Computed values

In (indium metal) (Im-3m), -2% [111] uniaxial strain by PBE => lattice constant a 3.790 Å, ρ_calc 7.006 g/cm3, nearest-neighbor distance averaged over all atoms 3.220 Å, minimum first-shell coordination distance d_min of In 3.220 Å, first-shell In bond distance (max.) 3.303 Å, average Poisson strain 0.833 %; vs observed: unstrained In (A6, I4/mmm): density 7.31 g/cm³ (298 K)
Na3BrI2 (P-3m1), (0001)-plane biaxial strain: +3%, cell clamped out of plane by PBE => ΔE vs. the undeformed cell 5.243 meV atom⁻¹, mean in-plane normal stress in the tension-positive convention 1.021 GPa